Calculated properties

TaNb2Co2Al7 [Cm], under uniaxial strain of -0.75% in the [010] direction by PET-OMat-S (machine-learned potential) -> atomic volume 15.1 Å³ per atom
NaMg2AlSeS3 [Cm], biaxially strained by -1% in the (010) plane by HSE06 hybrid DFT -> theoretical minimum direct band gap 4.247 eV, E_strain 0.904 meV/atom, mean in-plane stress (negative in compression) -0.549 GPa
CaInZnSi2 [I-4m2] by r2SCAN meta-GGA -> volumetric mass density 4.388 g/cm3, ⟨dNN⟩ 2.677 angstrom, a 4.560 angstrom, cell parameter along the c axis 10.06 angstrom, average of the 4 shortest interatomic distances from the In site 2.644 angstrom
Hf4Zr2CoBi2 [Amm2] by HISS -> theoretical bandgap energy 0.00 eV